Relaxed structures from a DFT study of interstitial C near the interface of Al2O3 on 4H-SiC(0001)

They can include metastable forms and reference structures, such as a clean host or a free molecule. Learned potentials proposed many of the starting structures, and made any amorphous part.

A periodic cell (Al50C76H4O81Si75, charge -1, net moment 1 μB), relaxed in r2SCAN:
286
Lattice="11.0974 0 0 -0.4268 11.0892 0 0.2194 0.2714 24.2736" pbc="T T T"
C 8.209 0.807 0.122
C 4.318 4.462 0.144
C 10.366 3.121 0.231
C 0.437 8.225 0.196
C 5.623 9.632 0.243
C 5.215 1.522 0.303
C 2.302 2.346 0.273
C 7.334 3.741 0.254
C 6.518 6.68 0.257
C 3.464 7.532 0.295
C 8.691 8.893 0.266
C 0.09 0.155 0.447
C 1.318 5.274 0.409
C 9.477 5.98 0.452
C 2.645 10.423 0.518
Si 6.518 0.275 0.813
Si 8.641 2.533 0.796
Si 5.622 3.279 0.838
Si 4.769 6.201 0.766
Si 6.915 8.408 0.839
Si 3.535 1.061 0.934
Si 0.53 1.923 0.901
Si 2.684 4.075 0.941
Si 7.746 5.451 0.919
Si 1.728 7.047 0.878
Si 0.927 9.89 0.907
Si 9.012 10.674 0.853
Si 9.934 7.704 1.004
Si 3.964 9.203 0.966
Si 10.738 4.759 1.082
C 6.491 0.312 2.741
C 8.628 2.531 2.739
C 4.76 6.234 2.72
C 3.498 1.078 2.815
C 0.533 1.845 2.795
C 5.62 3.279 2.756
C 2.642 4.032 2.817
C 7.753 5.478 2.811
C 1.776 6.991 2.793
C 6.929 8.444 2.757
C 3.931 9.198 2.841
C 0.922 9.928 2.809
C 9.031 10.668 2.764
C 10.74 4.761 2.911
C 9.902 7.713 2.863
Si 1.786 0.574 3.414
Si 9.895 1.313 3.389
Si 6.914 2.041 3.369
Si 3.931 2.801 3.428
Si 9.019 4.244 3.446
Si 6.037 5.002 3.396
Si 3.069 5.767 3.408
Si 8.182 7.209 3.429
Si 5.214 7.947 3.395
Si 2.213 8.705 3.438
Si 10.311 9.448 3.435
Si 7.331 10.173 3.397
Si 4.364 10.925 3.419
Si 0.943 3.539 3.473
Si 0.086 6.496 3.477
C 1.78 0.568 5.31
C 9.892 1.311 5.299
C 6.902 2.044 5.285
C 3.919 2.792 5.321
C 0.936 3.528 5.35
C 9.027 4.256 5.336
C 6.039 5.007 5.302
C 3.063 5.753 5.314
C 8.179 7.219 5.325
C 5.201 7.953 5.303
C 2.208 8.7 5.331
C 10.313 9.448 5.324
C 7.327 10.174 5.3
C 4.346 10.922 5.312
C 0.079 6.487 5.355
Si 6.478 0.319 5.923
Si 3.488 1.062 5.929
Si 0.501 1.796 5.937
Si 8.6 2.533 5.934
Si 5.631 3.282 5.926
Si 2.643 4.027 5.948
Si 7.747 5.495 5.941
Si 4.769 6.237 5.94
Si 9.886 7.721 5.948
Si 6.899 8.452 5.94
Si 3.922 9.191 5.936
Si 0.926 9.931 5.941
Si 9.031 10.676 5.93
Si 10.74 4.757 5.957
Si 1.786 6.976 5.96
C 6.466 0.314 7.81
C 3.482 1.06 7.813
C 0.498 1.791 7.822
C 8.591 2.533 7.828
C 5.629 3.285 7.818
C 2.636 4.021 7.835
C 10.735 4.753 7.841
C 7.752 5.5 7.828
C 4.765 6.238 7.833
C 1.78 6.967 7.848
C 9.884 7.721 7.826
C 6.891 8.454 7.83
C 3.913 9.191 7.833
C 0.926 9.921 7.826
C 9.027 10.674 7.817
Si 8.161 0.803 8.446
Si 5.194 1.557 8.429
Si 2.208 2.292 8.445
Si 10.304 3.017 8.443
Si 10.742 11.149 8.447
Si 7.328 3.79 8.473
Si 4.347 4.511 8.456
Si 1.346 5.241 8.475
Si 9.456 6.001 8.466
Si 6.475 6.725 8.473
Si 3.486 7.468 8.474
Si 0.492 8.195 8.469
Si 8.597 8.947 8.457
Si 5.616 9.684 8.477
Si 2.628 10.426 8.455
C 8.14 0.793 10.339
C 5.187 1.566 10.297
C 2.208 2.294 10.348
C 10.29 3.001 10.322
C 9.466 6.014 10.341
C 8.589 8.949 10.335
C 10.743 11.133 10.334
C 7.332 3.805 10.4
C 4.341 4.504 10.354
C 1.335 5.221 10.383
C 6.475 6.722 10.359
C 3.472 7.465 10.377
C 0.495 8.182 10.366
C 5.603 9.684 10.39
C 2.623 10.434 10.351
Si 3.492 1.071 10.937
Si 0.491 1.778 10.912
Si 8.58 2.51 10.898
Si 5.623 3.274 10.949
Si 2.632 4.013 10.946
Si 9.016 10.664 10.923
Si 6.425 0.329 10.985
Si 10.694 4.736 10.967
Si 4.774 6.236 10.968
Si 1.764 6.938 10.981
Si 9.871 7.735 10.985
Si 6.886 8.443 11.015
Si 3.894 9.194 10.982
Si 0.926 9.902 10.97
Si 7.79 5.558 11.056
H 0.518 1.743 12.389
H 4.74 6.199 12.46
O 6.225 0.464 12.629
O 3.602 1.151 12.6
O 8.481 2.408 12.557
O 5.586 3.161 12.624
O 2.762 4.007 12.621
O 10.552 4.646 12.55
O 1.835 6.888 12.644
O 9.758 7.901 12.641
O 6.916 8.317 12.612
O 3.78 9.309 12.628
O 0.927 9.72 12.617
O 9.092 10.725 12.559
O 7.977 5.732 12.684
Al 3.956 2.836 13.556
Al 8.09 7.43 13.581
Al 4.271 10.914 13.553
Al 6.911 2.233 13.665
Al 9.348 4.056 13.692
Al 2.066 8.515 13.678
Al 10.144 9.421 13.733
Al 9.573 1.026 13.78
Al 2.562 5.411 13.921
O 10.327 2.599 14.196
O 7.704 3.695 14.532
O 10.455 11.098 14.464
O 7.965 0.973 14.595
O 4.98 1.732 14.596
O 2.755 10.137 14.629
O 3.888 4.314 14.724
O 2.932 7.082 14.708
O 8.688 8.871 14.652
O 0.512 8.826 14.794
O 2.021 1.621 14.86
O 1.243 4.551 14.911
Al 1.085 10.971 14.863
Al 0.737 2.783 15.072
O 9.693 5.205 15.08
O 5.246 10.296 15.071
O 7.555 6.806 15.24
Al 7.786 5.091 15.657
Al 6.676 11.133 15.777
Al 0.115 5.523 15.896
Al 3.917 9.545 16.047
Al 4.683 1.412 16.301
Al 8.112 8.332 16.265
Al 4.383 4.378 16.411
O 0.994 6.895 16.533
Al 2.851 7.153 16.469
O 6.167 4.367 16.567
O 11.075 2.393 16.686
Al 0.383 8.613 16.656
O 0.609 10.63 16.661
O 6.369 1.389 16.776
O 4.544 7.939 16.846
O 2.353 8.872 16.877
O 7.358 9.99 16.933
O 3.604 11.044 17.01
O 9.688 8.422 17.126
O 4.019 2.791 17.204
O 3.201 5.514 17.221
O 8.616 4.861 17.298
Al 6.946 2.958 17.471
O 0.227 4.773 17.533
Al 0.382 0.951 17.568
Al 9.967 3.574 17.63
O 8.595 2.377 17.709
O 7.209 7.384 17.758
Al 2.065 10.503 17.78
O 1.996 1.121 18.261
Al 1.781 5.194 18.334
Al 5.55 7.717 18.302
Al 8.295 6.16 18.433
O 0.511 8.799 18.601
Al 3.268 2.217 18.735
Al 7.051 10.262 18.71
O 10.41 0.403 18.872
Al 9.873 8.604 18.97
O 5.482 9.456 18.955
O 6.319 3.336 19.085
O 2.191 3.608 19.15
Al 9.024 1.617 19.298
O 10.295 3.032 19.31
O 9.648 6.862 19.32
O 7.323 0.809 19.43
O 2.525 10.033 19.378
O 4.522 1.186 19.631
O 1.708 6.442 19.593
O 5.263 6.352 19.562
O 8.256 9.305 19.55
Al 1.835 8.302 19.714
Al 4.186 10.384 19.841
O 7.82 5.304 19.868
Al 0.746 3.096 20.096
Al 6.117 4.809 20.149
Al 5.969 2.079 20.308
O 3.543 8.283 20.423
Al 10.433 11.297 20.705
O 1.087 1.526 20.803
Al 9.219 6.065 20.906
O 10.262 9.408 20.874
O 9.372 1.189 21.011
O 4.875 3.511 21.044
Al 4.429 6.979 21.065
O 0.695 4.356 21.251
Al 8.491 9.105 21.395
Al 1.454 6.084 21.458
O 1.462 8.183 21.539
O 8.195 7.344 21.59
O 4.494 10.338 21.579
O 3.341 5.709 21.688
O 7.117 2.286 21.803
O 10.73 6.636 21.783
O 5.74 7.899 21.872
O 9.157 4.565 22.03
O 6.435 5.192 21.975
Al 2.92 9.265 22.003
O 7.275 10.302 21.978
O 2.05 10.729 22.172
Al 8.241 0.912 22.347
Al 2.03 1.264 22.295
Al 4.026 4.222 22.466
Al -0.104 8.359 22.46
O 10.341 11.177 22.546
Al 7.574 3.903 22.565
Al 6.878 6.803 22.598
Al 5.718 9.585 22.557
Al 10.808 4.431 22.747
O 2.82 2.74 23.003
O 9.289 8.919 23.128
O 3.645 8.178 23.165
C 0.493 0.642 23.336
O 1.225 5.398 23.269
H 5.38 1.771 23.48
H 9.72 6.318 23.636

A periodic cell (Al50C76H4O81Si75, charge -2), relaxed in r2SCAN:
286
Lattice="11.0974 0 0 -0.4268 11.0892 0 0.2194 0.2714 24.2736" pbc="T T T"
C 8.127 0.756 0.14
C 4.225 4.359 0.057
C 10.277 3.03 0.23
C 0.397 8.149 0.208
C 5.54 9.577 0.223
C 5.106 1.458 0.32
C 2.082 2.187 0.321
C 7.261 3.696 0.257
C 1.242 5.167 0.339
C 6.451 6.627 0.261
C 3.409 7.413 0.256
C 8.634 8.883 0.303
C 0.041 0.05 0.352
C 9.414 5.934 0.446
C 2.564 10.381 0.397
Si 4.7 6.092 0.743
Si 6.424 0.223 0.816
Si 8.557 2.482 0.804
Si 5.532 3.22 0.802
Si 2.572 3.904 0.827
Si 1.672 6.937 0.842
Si 6.849 8.358 0.829
Si 7.683 5.402 0.919
Si 3.884 9.1 0.941
Si 0.831 9.809 0.935
Si 8.957 10.648 0.864
Si 3.384 1.046 0.96
Si 0.422 1.808 0.965
Si 10.667 4.686 1.05
Si 9.873 7.652 0.996
C 6.425 0.253 2.741
C 8.556 2.477 2.749
C 5.55 3.223 2.741
C 4.702 6.159 2.708
C 6.871 8.394 2.749
C 3.431 1.008 2.833
C 0.424 1.757 2.844
C 2.573 3.959 2.766
C 7.694 5.426 2.812
C 1.716 6.913 2.767
C 3.863 9.127 2.809
C 0.869 9.868 2.814
C 8.986 10.632 2.775
C 10.679 4.696 2.889
C 9.844 7.662 2.859
Si 1.718 0.517 3.432
Si 9.817 1.263 3.428
Si 6.841 1.991 3.365
Si 3.86 2.743 3.413
Si 8.959 4.19 3.442
Si 5.977 4.939 3.39
Si 3.007 5.681 3.377
Si 8.124 7.157 3.424
Si 5.152 7.88 3.376
Si 2.153 8.629 3.425
Si 10.254 9.396 3.438
Si 7.276 10.122 3.391
Si 4.297 10.863 3.412
Si 0.885 3.47 3.454
Si 0.027 6.431 3.46
C 1.726 0.515 5.324
C 9.827 1.264 5.328
C 6.844 1.995 5.287
C 3.865 2.743 5.316
C 0.885 3.478 5.341
C 8.976 4.209 5.336
C 5.989 4.955 5.3
C 3.012 5.695 5.298
C 0.028 6.436 5.344
C 8.128 7.171 5.322
C 5.149 7.9 5.292
C 2.158 8.643 5.321
C 10.262 9.402 5.327
C 7.277 10.125 5.298
C 4.293 10.864 5.31
Si 6.425 0.27 5.923
Si 3.439 1.014 5.929
Si 0.448 1.75 5.942
Si 8.541 2.489 5.945
Si 5.574 3.234 5.928
Si 2.592 3.976 5.944
Si 7.696 5.447 5.941
Si 4.717 6.184 5.933
Si 1.739 6.92 5.949
Si 9.837 7.672 5.943
Si 6.848 8.403 5.937
Si 3.872 9.137 5.931
Si 0.879 9.879 5.942
Si 8.977 10.628 5.939
Si 10.693 4.707 5.952
C 6.424 0.273 7.815
C 3.443 1.02 7.817
C 0.457 1.754 7.828
C 8.544 2.498 7.838
C 5.585 3.246 7.823
C 2.595 3.979 7.836
C 10.696 4.714 7.839
C 7.709 5.461 7.829
C 4.723 6.196 7.834
C 1.742 6.923 7.84
C 9.842 7.681 7.823
C 6.849 8.413 7.832
C 3.871 9.148 7.83
C 0.887 9.877 7.826
C 8.984 10.634 7.824
Si 5.155 1.52 8.44
Si 10.262 2.983 8.447
Si 10.704 11.11 8.445
Si 8.12 0.766 8.457
Si 2.17 2.254 8.454
Si 7.282 3.755 8.486
Si 4.305 4.47 8.468
Si 1.31 5.202 8.476
Si 9.416 5.963 8.464
Si 6.435 6.686 8.479
Si 3.446 7.428 8.476
Si 0.456 8.151 8.463
Si 8.558 8.91 8.461
Si 5.574 9.644 8.481
Si 2.592 10.386 8.457
C 5.157 1.537 10.309
C 10.259 2.979 10.326
C 9.437 5.989 10.336
C 8.561 8.926 10.34
C 10.716 11.103 10.326
C 8.109 0.768 10.351
C 2.179 2.264 10.361
C 7.294 3.782 10.409
C 4.307 4.47 10.37
C 1.312 5.194 10.382
C 6.445 6.692 10.371
C 3.443 7.435 10.38
C 0.469 8.146 10.356
C 5.569 9.65 10.396
C 2.595 10.402 10.355
Si 0.458 1.749 10.908
Si 8.547 2.494 10.908
Si 8.992 10.646 10.936
Si 6.394 0.296 10.997
Si 3.468 1.041 10.951
Si 5.589 3.243 10.994
Si 2.601 3.984 10.977
Si 10.673 4.719 10.962
Si 4.742 6.203 10.976
Si 1.739 6.909 10.993
Si 9.849 7.712 10.985
Si 6.86 8.417 11.019
Si 3.861 9.164 11.001
Si 0.898 9.867 10.955
Si 7.768 5.532 11.069
H 0.47 1.716 12.384
O 10.563 4.675 12.547
H 4.707 6.177 12.469
O 6.205 0.406 12.632
O 3.585 1.11 12.609
O 8.469 2.427 12.563
O 9.766 7.906 12.637
O 6.914 8.31 12.617
O 0.896 9.675 12.595
O 9.116 10.749 12.566
O 5.569 3.138 12.654
O 2.705 3.994 12.65
O 7.998 5.725 12.696
O 1.838 6.877 12.655
O 3.737 9.285 12.652
Al 8.138 7.493 13.58
Al 4.284 10.931 13.58
Al 6.909 2.315 13.696
Al 3.74 2.742 13.704
Al 9.352 4.151 13.708
Al 2.076 8.553 13.692
Al 10.243 9.479 13.723
Al 9.615 1.087 13.761
Al 2.568 5.463 13.931
O 10.334 2.678 14.194
O 10.584 11.201 14.393
O 8.001 1.021 14.572
O 4.986 1.744 14.636
O 7.738 3.753 14.571
O 8.748 8.957 14.627
O 2.778 10.259 14.638
O 2.147 1.867 14.694
O 2.943 7.14 14.721
O 3.857 4.343 14.752
O 0.543 8.836 14.808
O 1.23 4.664 14.932
Al 1.183 11.189 14.914
Al 0.754 2.909 15.038
O 9.708 5.308 15.098
O 5.291 10.344 15.107
O 7.601 6.896 15.23
Al 7.809 5.186 15.675
Al 6.743 11.191 15.776
Al 0.119 5.614 15.952
Al 3.953 9.632 16.091
Al 8.179 8.425 16.245
Al 4.838 1.488 16.375
Al 4.422 4.448 16.421
O 6.21 4.474 16.545
Al 2.887 7.223 16.488
O 0.122 2.441 16.64
O 1.028 6.966 16.605
Al 0.453 8.709 16.652
O 0.739 10.859 16.658
O 6.54 1.515 16.781
O 4.58 8.007 16.862
O 2.39 8.962 16.857
O 7.413 10.049 16.931
O 3.671 11.139 17.05
O 9.759 8.559 17.093
O 4.105 2.857 17.22
O 3.233 5.587 17.241
O 8.623 4.864 17.332
Al 7.196 3.135 17.449
O 0.236 4.851 17.599
Al 10.173 3.513 17.726
O 7.3 7.461 17.729
Al 0.418 1.103 17.782
Al 2.097 10.589 17.84
O 8.771 2.433 17.896
Al 5.635 7.779 18.285
O 2.081 1.192 18.445
Al 1.815 5.267 18.376
Al 8.453 6.298 18.425
O 0.59 9.021 18.592
O 9.854 11.2 18.632
Al 7.137 10.323 18.711
Al 3.404 2.309 18.772
Al 9.909 8.989 18.901
O 5.561 9.522 18.927
O 6.539 3.447 19.034
O 10.823 2.582 19.182
O 2.336 3.71 19.15
O 9.717 7.141 19.333
Al 9.266 1.425 19.365
O 2.7 10.064 19.371
O 7.471 0.84 19.51
O 5.38 6.414 19.532
O 4.71 1.27 19.583
O 1.63 6.533 19.619
O 8.258 9.344 19.623
Al 1.839 8.422 19.753
Al 4.313 10.523 19.779
O 7.992 5.456 19.878
Al 6.284 4.902 20.095
Al 6.148 2.187 20.225
Al 1.154 2.994 20.319
O 3.505 8.169 20.447
O 5.087 3.632 20.893
Al 9.351 6.246 20.915
Al 4.486 6.94 21.049
O 1.135 1.401 21.082
O 0.399 4.401 21.063
O 10.255 9.652 21.081
O 9.524 1.139 21.223
Al 1.421 5.911 21.383
Al 8.519 9.206 21.427
Al 11.018 0.254 21.51
O 3.304 5.707 21.53
O 1.418 8.803 21.487
O 4.551 10.243 21.486
O 10.9 6.839 21.738
O 8.318 7.452 21.739
O 7.2 2.362 21.79
O 2.592 3.165 21.784
O 5.792 7.926 21.846
O 6.501 5.289 21.935
Al 3.077 9.114 21.995
O 7.264 10.368 21.989
O 9.141 4.717 22.097
Al 3.958 4.191 22.181
Al 8.183 0.964 22.388
Al -0.038 8.488 22.485
Al 5.769 9.595 22.522
O 3.274 0.604 22.565
Al 7.568 3.987 22.572
Al 6.927 6.853 22.61
Al 2.002 1.804 22.695
Al 10.747 4.281 22.714
O 3.59 7.821 23.085
O 0.536 0.502 23.19
O 1.138 5.261 23.188
O 9.346 9.217 23.176
C 2.815 10.599 23.241
H 5.254 1.714 23.498
H 9.676 6.276 23.633

A periodic cell (Al50C76H4O81Si75, charge -2), relaxed in r2SCAN:
286
Lattice="11.0974 0 0 -0.4268 11.0892 0 0.2194 0.2714 24.2736" pbc="T T T"
C 4.203 4.331 0.021
C 0.323 8.15 0.116
C 3.369 7.469 0.209
C 5.095 1.406 0.289
C 2.074 2.119 0.276
C 10.251 2.997 0.263
C 7.263 3.619 0.261
C 1.214 5.106 0.267
C 6.415 6.613 0.257
C 5.507 9.546 0.25
C 2.508 10.294 0.252
C 8.186 0.622 0.386
C 9.369 5.908 0.412
C 8.45 8.884 0.448
C 10.903 0.047 0.464
Si 4.652 6.102 0.68
Si 5.511 3.175 0.776
Si 2.554 3.868 0.805
Si 1.631 6.915 0.751
Si 0.8 9.83 0.806
Si 6.371 0.157 0.85
Si 3.36 0.902 0.87
Si 8.582 2.494 0.905
Si 7.648 5.372 0.905
Si 9.794 7.64 0.922
Si 3.805 9.134 0.937
Si 0.377 1.786 0.957
Si 10.628 4.664 0.996
Si 6.735 8.323 0.954
Si 8.914 10.514 1.242
C 5.514 3.192 2.723
C 2.535 3.922 2.738
C 4.644 6.14 2.676
C 1.664 6.893 2.703
C 6.388 0.225 2.77
C 3.391 0.963 2.78
C 0.395 1.726 2.841
C 8.528 2.446 2.804
C 7.653 5.399 2.804
C 9.789 7.646 2.821
C 6.779 8.354 2.843
C 3.813 9.117 2.821
C 0.79 9.857 2.751
C 10.646 4.677 2.858
C 8.926 10.579 3.019
Si 2.957 5.658 3.342
Si 1.685 0.482 3.413
Si 6.798 1.966 3.387
Si 3.82 2.7 3.381
Si 0.846 3.45 3.438
Si 5.926 4.919 3.37
Si -0.02 6.411 3.423
Si 8.075 7.131 3.436
Si 5.07 7.851 3.408
Si 2.097 8.62 3.379
Si 4.245 10.838 3.422
Si 9.797 1.248 3.501
Si 8.931 4.182 3.45
Si 10.236 9.341 3.494
Si 7.189 10.076 3.495
C 1.691 0.49 5.317
C 6.809 1.976 5.304
C 3.828 2.718 5.297
C 0.849 3.458 5.332
C 8.944 4.195 5.341
C 5.949 4.938 5.29
C 2.969 5.675 5.275
C -0.01 6.418 5.323
C 8.095 7.153 5.335
C 5.094 7.875 5.318
C 2.111 8.626 5.296
C 4.254 10.85 5.321
C 9.801 1.254 5.376
C 10.239 9.366 5.368
C 7.22 10.102 5.37
Si 3.402 0.996 5.931
Si 5.536 3.218 5.926
Si 2.557 3.956 5.93
Si 10.662 4.693 5.949
Si 7.658 5.43 5.946
Si 4.672 6.161 5.935
Si 1.7 6.904 5.933
Si 3.824 9.12 5.934
Si 6.378 0.257 5.958
Si 0.426 1.734 5.957
Si 8.507 2.479 5.966
Si 9.806 7.643 5.962
Si 6.8 8.373 5.966
Si 0.852 9.857 5.955
Si 8.945 10.604 5.968
C 6.392 0.265 7.84
C 3.415 1.011 7.822
C 0.436 1.742 7.841
C 5.555 3.235 7.823
C 2.568 3.966 7.829
C 10.669 4.703 7.838
C 7.678 5.447 7.836
C 4.692 6.179 7.837
C 1.713 6.912 7.83
C 9.815 7.663 7.839
C 3.838 9.138 7.834
C 0.865 9.866 7.838
C 8.959 10.619 7.846
C 8.515 2.488 7.854
C 6.819 8.392 7.855
Si 8.095 0.755 8.475
Si 5.126 1.513 8.452
Si 2.148 2.245 8.465
Si 10.238 2.973 8.456
Si 7.253 3.744 8.496
Si 4.276 4.457 8.469
Si 1.286 5.192 8.473
Si 9.388 5.949 8.475
Si 6.404 6.669 8.493
Si 3.417 7.416 8.475
Si 0.431 8.138 8.472
Si 8.532 8.895 8.481
Si 5.544 9.63 8.492
Si 2.567 10.379 8.469
Si 10.681 11.098 8.459
C 5.141 1.534 10.318
C 10.24 2.974 10.336
C 9.415 5.983 10.347
C 10.7 11.096 10.339
C 8.095 0.762 10.367
C 2.164 2.259 10.375
C 7.275 3.778 10.417
C 4.287 4.463 10.367
C 1.294 5.19 10.38
C 6.424 6.684 10.387
C 3.423 7.429 10.378
C 0.451 8.14 10.367
C 8.542 8.921 10.36
C 5.55 9.643 10.403
C 2.579 10.399 10.366
Si 0.441 1.745 10.916
Si 8.526 2.491 10.925
Si 6.38 0.291 11.004
Si 3.458 1.038 10.97
Si 5.572 3.242 10.997
Si 2.585 3.983 10.983
Si 10.658 4.716 10.965
Si 4.718 6.195 10.978
Si 1.723 6.904 10.998
Si 9.831 7.707 11.002
Si 6.84 8.412 11.033
Si 3.845 9.157 11.003
Si 0.884 9.863 10.966
Si 8.978 10.643 10.96
Si 7.75 5.528 11.087
H 0.456 1.714 12.392
O 10.56 4.689 12.55
H 4.674 6.17 12.472
O 6.204 0.393 12.636
O 3.605 1.108 12.626
O 8.45 2.434 12.578
O 6.897 8.316 12.631
O 0.898 9.679 12.607
O 9.119 10.76 12.589
O 5.555 3.154 12.656
O 2.708 4.013 12.65
O 7.99 5.732 12.712
O 1.841 6.882 12.659
O 9.757 7.915 12.654
O 3.732 9.276 12.657
Al 8.131 7.527 13.605
Al 4.304 10.915 13.576
Al 6.897 2.34 13.739
Al 3.779 2.785 13.704
Al 9.348 4.184 13.718
Al 2.092 8.566 13.697
Al 9.626 1.106 13.78
Al 10.253 9.492 13.754
Al 2.591 5.51 13.924
O 10.342 2.707 14.19
O 10.621 11.224 14.401
O 8.017 1.045 14.598
O 2.18 1.936 14.648
O 7.746 3.779 14.582
O 2.807 10.292 14.639
O 5.046 1.833 14.662
O 2.968 7.186 14.717
O 8.749 8.978 14.653
O 3.862 4.388 14.75
O 0.56 8.825 14.818
Al 1.668 0.175 14.877
O 1.235 4.739 14.903
Al 0.787 2.986 14.976
O 9.71 5.352 15.101
O 5.313 10.415 15.127
O 7.573 6.933 15.251
Al 7.783 5.227 15.67
Al 6.78 11.226 15.828
Al 0.13 5.684 15.936
Al 3.983 9.695 16.111
Al 8.152 8.431 16.28
Al 4.886 1.54 16.396
Al 4.427 4.482 16.422
O 6.201 4.496 16.513
Al 2.968 7.279 16.49
O 0.221 2.546 16.599
O 1.106 6.984 16.63
Al 0.519 8.71 16.646
O 0.88 10.962 16.623
O 6.581 1.556 16.823
O 4.631 8.101 16.826
O 2.417 9.012 16.887
O 9.805 8.468 17.048
O 7.449 10.068 16.968
O 3.695 11.203 17.074
O 4.106 2.889 17.235
O 3.28 5.642 17.24
O 8.561 4.912 17.32
Al 7.241 3.218 17.425
O 0.226 4.933 17.587
Al 0.495 1.154 17.657
Al 10.227 3.567 17.684
O 8.824 2.502 17.816
O 7.256 7.55 17.83
Al 2.146 10.646 17.875
Al 1.817 5.367 18.344
O 9.855 11.263 18.265
Al 5.441 7.868 18.433
Al 8.385 6.308 18.457
O 2.062 1.237 18.579
O 0.626 9.04 18.621
Al 3.403 2.38 18.798
Al 9.967 8.776 18.817
Al 7.266 10.277 18.774
O 6.576 3.487 19.009
O 5.637 9.666 19.039
Al 9.407 1.41 19.142
O 10.893 2.602 19.129
O 2.341 3.793 19.112
O 9.758 7.056 19.32
O 2.717 10.153 19.429
O 7.613 0.851 19.578
O 4.724 1.33 19.629
O 5.548 6.332 19.557
O 1.665 6.604 19.609
O 3.812 7.994 19.567
Al 2.048 8.454 19.679
O 8.505 9.385 19.677
O 8.12 5.376 19.911
Al 4.32 10.58 19.881
Al 6.088 2.327 20.212
Al 6.411 4.917 20.151
Al 1.119 3.114 20.27
O 9.734 0.885 20.826
Al 4.44 7.005 20.834
O 5.139 3.751 20.877
O 0.447 4.575 20.892
Al 9.454 6.153 20.939
Al 1.438 5.975 21.338
Al 8.107 0.79 21.508
O 1.767 8.694 21.478
Al 8.521 9.179 21.539
O 10.326 9.647 21.549
O 2.845 2.983 21.575
O 3.317 5.832 21.57
O 6.966 10.244 21.634
Al 11.163 0.329 21.706
O 7.235 2.361 21.662
O 10.977 6.861 21.727
O 4.239 10.374 21.66
O 0.491 2.261 21.846
O 8.393 7.401 21.765
O 5.696 7.851 21.803
O 6.672 5.236 21.99
Al 3.993 4.256 22.142
O 9.3 4.555 22.083
O 1.412 11.277 22.127
Al 0.243 8.43 22.365
Al 5.543 9.501 22.538
Al 2.704 9.899 22.547
Al 7.706 3.912 22.571
Al 10.899 3.901 22.566
Al 6.924 6.859 22.586
Al 2.09 1.886 22.666
O 1.193 5.072 23.109
O 3.625 8.32 23.132
O 10.365 0.54 23.374
C 8.969 0.704 23.378
O 8.534 9.451 23.356
H 5.299 1.635 23.462
H 9.653 6.176 23.598
